Calculated properties

crystal  case  method  remark  second in-plane principal strain ε_2 of the electrode lattice-matched to the film (tension positive) [%]  highest eigenvalue of the in-plane strain tensor of the electrode matched to the film (tension positive) [%]
short-circuited capacitor of monoclinic P21/c ZrO2 (001) between O-terminated RuO2(100) electrodes  8 cation planes thick, clamped to the polar phase's lattice, twofold axis a along the polar phase's long axis, rutile RuO2 strained to fit the film, abrupt single-domain model  r²SCAN+rVV10  not checked against measurements  -3.5  -0.8